Task: estimate the HSE06 on r2SCAN+rVV10 geometries result for an isolated slab with 6 metal-atom layers built from bulk P42/nmc HfO₂ in the (110) orientation (NH₃ adsorbed on both surfaces at 2 per 26 Å² each, indexed to lattice parameters 3.6, 3.6 and 5.2 Å) (remark: not checked against measurements; the film left that phase as it relaxed, and what it became depends on the search; the phase may yet survive in DFT; the bare film was held to its symmetry).
Answer: binding energy per adsorbed NH₃ relative to the pristine film (negative for favorable binding) -1.251 eV